When Al2MoBO6 in Pnma (double counting: following, bands: r2scan, kelvin: 600) is calculated with r2SCAN+DMFT at 600 K, the magnetic ions' share of the states at the poorer edge of the gap by DMFT, taken as 0 if there is no gap or a wide band sets it is 83 %.